{"compound": "IrSnS", "space_group": "P21/c", "system": "holes", "method": "HSE06+SOC", "S at carrier concentration 1e+18 cm⁻³ and T = 300 K [μV/K]": 400, "S at carrier concentration 1e+19 cm⁻³ and T = 300 K [μV/K]": 211, "S at carrier concentration 1e+20 cm⁻³ and T = 300 K [μV/K]": 76, "S at carrier concentration 1e+21 cm⁻³ and T = 300 K [μV/K]": 32}